Q: What does r²SCAN give for P substituting for Si at the coincidence interface of tetragonal MoSi2(110) with N-terminated TiN(111) (substituting on the most open Si site, one solute atom per 0.71 nm², matched at 4:9 surface cells, rotated by 0.1°, TiN strained by 0.9% and 0.6%) (remark: not checked against measurements; an idealized interface, with no sites tried inside the TiN)?
A: The E_seg vs. substitutional solute in bulk MoSi2 (E_seg < 0: segregation favored) is -0.49 eV.